We ran HSE06 on a substitutional La impurity at the Hf site adjacent to a substitutional F impurity at the O site in polar orthorhombic hafnium oxide (space group #29) (charge -1, spin 1/2, on the O site with 3 Hf at a mean 2.10 Å, about C1 symmetry, nucleus: Hf with 7 O at 2.05 to 2.25 Å, 3.14 Å from the atom with the most spin) (remark: hardly checked against measurements for such a metal; this charge is never the stable one; the electron may be partly the host's own; the orbital term is left out, and may be large; the isotropic part lacks core polarization) and found that its ¹⁷⁷Hf principal hyperfine coupling constant (smallest in magnitude) is -5.60 MHz, its ¹⁷⁷Hf principal hyperfine coupling constant (middle by magnitude) is -10.2 MHz and its largest-magnitude principal value of the ¹⁷⁷Hf hyperfine tensor is 17.6 MHz.